Calculated properties

crystal  symmetry  system  method  remark  result  experimental value
amorphous SiO2 with 4.1×10¹⁴ OH/cm²  -  reaction O-H* + Hf(NMe2)4 → O-Hf(NMe2)3* + HNMe2 (Hf(NMe2)4 = tetrakis(dimethylamido)hafnium) at a full inhibitor layer of benzotriazole (bound by benzotriazole + OH* → C6H4N3* + H2O; 2.1 per nm²), slab cell with a surface area of 1.45 nm²  r2SCAN+rVV10  one patch of a glass that a learned potential made; the slab has a lower form  reacting H-N distance at the transition state 2.50 angstrom; reacting Hf-O distance at the transition state 2.44 angstrom; d(O–H)_TS, shortest of 3 reacting pairs 0.97 angstrom; d(O–H)_TS, longest of 3 reacting pairs 1.62 angstrom; reacting Hf-N distance at the transition state 2.11 angstrom  -
Si_In + H near the a-Al2O3/bixbyite-In2O3(001) interface  -  in bixbyite In2O3, 3.7 Å from interface 1  HISS  one site in one model; not checked against measurements  energy of the passivation reaction (products minus reactants), with the atomic chemical potential set by H2 molecules and EF at the centre of the gap of bixbyite In2O3 -1.91 eV  -
TaB2  P6/mmm  -  r2SCAN  -  E_form -0.7 eV per atom  formation enthalpy -209.2 kJ/mol (hexagonal, 298 K)
the reaction CCHCH2CHCCH2CH2CO* → CCHCH2CHCCHCH2CO* + H* on Ir(111)  -  -  rev-vdW-DF2  not checked against measurements  reaction energy E_rxn, non-interacting separate adsorbates -0.05 eV  -
bixbyite yttrium(III) oxide  -  Y-site Hf, net charge +1, at the Y lattice position having 6 O atoms 2.25 to 2.33 Å away  r2SCAN  such values missed their lab check, which had only other elements  initial-state Y 3d core-level binding-energy shift relative to the perfect crystal, averaged over 6 atoms 3.5 Å from the defect center 0.35 eV; Y 3d EB(defective) − EB(pristine) in the initial-state picture for an atom 4.0 Å from the defect centre 0.29 eV  -
reactant complex of the gas-phase ligand exchange Pt(MeCp)(CH3)3 + BCl3 → Pt(MeCp)(CH3)2Cl + BCl2CH3  -  in the singlet electronic state  PW6B95-D3(BJ)//ωB97X-D3(BJ)  not checked against measurements  ΔH(298 K) relative to separated reactants -47.1 kJ mol⁻¹  -
gaseous Fe(iPr-amd)  -  name: (N,N'-diisopropylacetamidinato)iron  binary-encounter-Bethe (BEB) theory on Hartree-Fock orbitals with an ωB97M-V threshold  not checked against measurements; Hartree-Fock's electronic state may differ from DFT's; a ground state's spin is unsure  maximum total EI cross section 27.2 Å²; electron energy at the peak of the ionisation cross section 77 eV  -
gaseous SeH(NHMe)  -  name: hydrido(methylamido)selenium  ωB97M-V//ωB97X-D3(BJ)  -  ΔE for cation relaxation from the neutral equilibrium structure -1.07 eV  -
one Ir atom on free-standing monolayer 1H-WSe2 with one Se vacancy in the upper face  -  at the transition state for passing through  r2SCAN+rVV10  -  z − z_mid, with z_mid the mid-plane of the sheet -2.30 angstrom; net Bader charge of Ir -0.20 e; site-projected moment of Ir (Hirshfeld scheme) 0.42 μB; net spin magnetization 1 μB; shortest Ir–Se distance d_min 2.30 angstrom; shortest Ir–W distance d_min 2.44 angstrom  -
fluorinated wurtzite ZnO(10-10), with 11.9 F per nm²  -  ligand transfer F* + SiCl4 → Cl* + SiFCl3, which hands Cl to a top Zn atom (originally bonded to 4 F and 1 O), 1.34 nm² cell  transition-state theory on HSE06-D3(BJ)//r2SCAN+rVV10  r2SCAN+rVV10 missed its lab check on barriers; the surface is metastable, as it has a lower form  log10 of the rate in s⁻¹ at which a free site reacts over the barrier with the gas at 1 Torr, 150 °C -0.4; log10 of the rate in s⁻¹ at which a free site reacts over the barrier with the gas at 1 Torr, 250 °C -0.1; log10 of the rate in s⁻¹ at which a free site reacts over the barrier with the gas at 1 Torr, 350 °C 0.1; log10 k_ads→TS (s⁻¹) at 150 °C, adsorbed state as reactant 4.5; log10 k_ads→TS (s⁻¹) at 250 °C, adsorbed state as reactant 5.9; log10 k_ads→TS (s⁻¹) at 350 °C, adsorbed state as reactant 6.8  -
Mg_Ru in a-Ru50Ta50  -  average over sites  r2SCAN  a learned potential made the glass  net Bader charge of Mg 1.55 e; volume enclosed by the zero-flux surfaces around Mg 4.9 Å3; on-site magnetic moment of Mg 0.0 μB; first-neighbour distance of the Mg atom 2.57 angstrom  -
reaction Rh(CH2CHCHCH2)(Cp)* → Rh(Cp)* + CH2CHCHCH2* on Rh(211)  -  -  RPBE//rev-vdW-DF2  this method puts whole depositions too far uphill  reaction energy E_rxn, non-interacting separate adsorbates -1.75 eV  -
GeH2(GeH3) + H⁻ channel of DEA to gaseous Ge2H6  -  -  r2SCAN-D4//ωB97X-D3(BJ)  not checked against measurements  Eth (thermochemical, 0 K) 2.69 eV  -
first transition state in the aqueous cleavage of the Zr-N bond of ZrF3-NHZr(OH)3 (a cluster model of the oxidised surface of a nitride of Zr) by HF with H3O⁺  -  3 further explicit waters, etchant at 1 mol/L, its parts already together, a path on which the metal first binds the new group; at this point: Zr-F forms  B3LYP-D4/C-PCM  -  zirconium–nitrogen separation along the bond to the leaving group 2.270 angstrom; imaginary frequency magnitude 122 cm⁻¹; d(Zr–F) of the forming bond 3.057 angstrom; bond angle between the attacking and departing groups 67 deg  -
loss of NH2 from RhCl2(NH2) to give RhCl2 in the gas phase  -  -  PBE0-D3(BJ)//ωB97X-D3(BJ)  not checked against measurements; a ground state's spin is unsure  0 K bond dissociation energy 2.09 eV  -
NiSi (nickel monosilicide)  Pnma  Al–O complex, with Al substituting for Si and O sitting off-center in the Ni vacancy,, MnP structure, supercell of 96 sites, solute–solute distance 1.81 Å, site-to-site distance 2.36 Å, no shared host neighbours, O with 2 Si neighbours  r2SCAN  -  closest O-Si contact 1.77 angstrom; off-center displacement of O 1.17 angstrom  -
monoclinic zirconium oxide  P2_1/c  Zr-site Hg, M_tot = 1 μ_B at q = +1, M_tot = 0 μ_B at q = 0, metastable state at q = +1  HISS  such values missed their lab check  vertical emission energy for recombination of a conduction band electron with the defect in charge state +1 3.68 eV; vertical photoionisation energy for electron release from charge state 0 5.80 eV  -
Si–N bond-breaking reaction between H2SO4 and SiF3-NHSiH3 (silicon nitride in the cluster approximation) under aqueous conditions  -  associative mechanism, 3 additional explicit waters, preformed etchant complex at 1 mol/L  PBE0-D3(BJ)/SMD//B3LYP-D4  this method missed its lab check  Gibbs free energy of association of the separated reactants into the reactant complex at 25 °C 30.2 kJ mol⁻¹; G(TS1) − G(separated reactants) for Si–O formation at 25 °C 43.8 kJ mol⁻¹; ΔG for forming the first intermediate, an adduct, from the separate reactants at 25 °C 34.1 kJ mol⁻¹; Gibbs free energy change from the isolated reactants to the second transition state (hydrogen transfer) at 25 °C 33.3 kJ mol⁻¹; Gibbs energy ΔG of the 2nd intermediate (addition complex) relative to the infinitely separated reactants at 25 °C 0.6 kJ mol⁻¹; Gibbs energy ΔG of the post-reactive complex relative to the reactants at infinite separation (25 °C) -29.6 kJ mol⁻¹  -
solid Ti(C16H34N2O2)(OiPr)2 (C16H34N2O2 has SMILES CN(CCN(C)CC([O-])C(C)(C)C)CC([O-])C(C)(C)C)  -  molecular solid crystallizing in P-1, primitive cell containing 2 formula units  rev-vdW-DF2  this method missed its lab check on differences between like compounds; this functional's sublimation energies depend on the pseudopotentials  static energy of sublimation ΔE_sub, phonons and molecular vibrations excluded 138.2 kJ mol⁻¹; enthalpy of sublimation at 298 K, estimated as the static sublimation energy minus 2RT 133.2 kJ mol⁻¹; cohesive energy of the crystal relative to unrelaxed molecules 143.9 kJ mol⁻¹; ΔE_relax (isolated molecule, crystal geometry → optimized geometry) -5.7 kJ mol⁻¹  -
gaseous Ir(CO)(NH3)  -  name: ammine(carbonyl)iridium  ωB97M-V without VV10//ωB97X-D3(BJ)  -  μ_tot 6.86 D  -
F/Mo(110) with 4.8 F atoms nm⁻² adsorbed on the originally clean surface  -  reaction 1/2 F2(g) → F(surface), A = 0.84 nm² per surface cell  RPBE//r2SCAN+rVV10  r2SCAN+rVV10 missed its lab check  integral reaction energy at this coverage, averaged from zero coverage -3.68 eV; interval-averaged reaction energy (coverage from 3.6/nm² to the current coverage) -3.64 eV  -
bare TiN(100) vs. a-SiO2, σ(OH) = 4.1 nm⁻²  -  initial uptake of bis(cyclopentadienyl)ruthenium after the inhibitor acetic acid (100 Pa; a layer with a one-molecule gap in each cell wherever it stays), p_precursor = 10 Pa  transition-state theory on rev-vdW-DF2//r2SCAN+rVV10 (no better than guessing on published processes)  this method missed its lab check on sticking probabilities; first steps on ideal surfaces, not a film's selectivity; one patch of a glass that a learned potential made; the slab has a lower form; this approach missed its lab check on selectivity; uptake on TiN(100) is rough  lg of the uptake rate on TiN(100) relative to that on SiO2, at 150 °C 13.1  -
gas-phase dissociative ionization e⁻ + InMe2Br → InMeBr⁺ + CH3 + 2 e⁻  -  -  r2SCAN-D4//ωB97X-D3(BJ)  not checked against measurements  Eth (thermochemical, 0 K) 9.28 eV  -
cristobalite-like germanium(IV) selenide  I-42d  Ge-site Zn  r2SCAN+rVV10  -  Bader charge on Zn for defect charge state q = 0 0.77 e; Bader charge on Zn for defect charge state q = -2 0.78 e  -
amorphous In-Ga-Zn oxide (In:Ga:Zn = 1:3:6)  -  O atom (neighbours Zn at 1.91 Å (which has 3 O), Zn at 2.00 Å (5 O), Zn at 2.01 Å (3 O), Zn at 2.14 Å (4 O); 2.72 Å from the defect) at an O vacancy holding two H (charge 0; as two H on metals; the missing O was bonded to 1 In, 1 Ga and 2 Zn; nearest metals Ga at 1.8 Å, Zn at 1.8 Å, Zn at 2.5 Å, In at 2.9 Å and Zn at 3.5 Å)  HSE06 on r2SCAN geometries  such values missed their lab check; a learned potential made the glass; includes a lasting rearrangement of the glass  electric quadrupole coupling constant C_Q of the O-17 nucleus -3.10 MHz; asymmetry parameter η of the electric field gradient tensor 0.39  -
amorphous In2O3  -  In atom (bonded to 5 O; to 6 O without the defect; 2.69 Å from the defect) at an O vacancy (charge +2; the missing O was bonded to 3 In; nearest metals In at 2.5 Å, In at 2.7 Å, In at 2.8 Å, In at 2.9 Å and In at 3.6 Å)  r2SCAN  not checked against measurements; a learned potential made the glass; without the cell's charged background, about 0.2 eV higher per unit of positive charge; with the core hole its sign may differ  initial-state contribution to the In 1s binding energy shift from the average over In atoms in the defect-free film 0.07 eV; In 1s binding energy shift in the initial-state approximation, relative to the same atom without the defect 0.32 eV  -
polar orthorhombic (space group No. 29) HfO2 co-substituted with Gd (6.25% of cation sites) and Sc (6.25% of cation sites) plus compensating O-site vacancies (3.12% of O sites)  -  fully relaxed, single Hf28Gd2Sc2O62 SQS  HSE06  -  εr^S (static, mean) 21.0; εa at fixed strain (static, long axis) 18.7; static dielectric tensor component ε22 at constant strain 21.4; εcc(0) at fixed strain, c being the polar axis 23.0  -
H-terminated Si(110) (one H per surface Si atom)  -  etch step (*Si)(*SiH)2SiH + H2O(g) → (*Si)(*SiH)SiH(OH) + *SiH2 (H2O breaking the Si-Si chain bond), 1.25 nm² slab model  HSE06-D3(BJ)//r2SCAN+rVV10 with a ωB97M-V cluster correction  r2SCAN+rVV10 missed its lab check on barriers  activation barrier relative to the adsorbed reactants 1.94 eV; TS energy relative to isolated reactants 1.81 eV; reverse barrier height 1.69 eV; overall energy barrier (largest rise from any state to a later one) 1.94 eV  -
clean Ru(0001)  -  ordered monolayer of the thiol C12H23F3S (R-SH → RS* + ½ H2, R = 12,12,12-trifluorododecyl), packing density 3.17 molecules/nm², 1 per supercell  rev-vdW-DF2  this kind of calculation missed its lab check; such changes were mostly too negative  change in work function after coating (Δφ) -0.28 eV  -
lone Cu adatom on Ti-terminated TiN(111) with nothing else adsorbed  -  unreacted with the surface  PBEsol  the same calculation in r2SCAN+rVV10 missed its lab check; the program warned about an electronic state; the slab's magnetism may be an artefact  energy gain on adsorption of an isolated atom, E(slab) + E(free atom) − E(adatom/slab) 3.85 eV  -
SbCl3(PH3) → SbCl2(PH3) + Cl (gas phase)  -  -  PBE0-D3(BJ)//ωB97X-D3(BJ)  not checked against measurements  0 K bond dissociation energy 3.38 eV  -
hydroxylated m-HfO2(-111) slab with 2.3 singly coordinated and 2.3 bridge-bonded OH groups per nm² of surface  -  O atom (in C5H7O2; bonded to C, and to Hf of the surface; accepting an H bond from O; one of 2 alike) of reacted acetylacetone (enol) (split into C5H7O2 (on Hf) and H (on O)), adsorption density 0.76 nm⁻²  r2SCAN ΔSCF on r2SCAN+rVV10 geometries  not checked against measurements; other products may be lower  O 1s core-electron binding energy (CEBE) shift referenced to O attached to C in an isolated Hacac molecule -0.46 eV; initial-state part of the O 1s shift (relative to O bonded to C in gaseous Hacac) 0.83 eV; final-state (screening) part of the O 1s shift (relative to O bonded to C in gaseous Hacac) -1.29 eV  -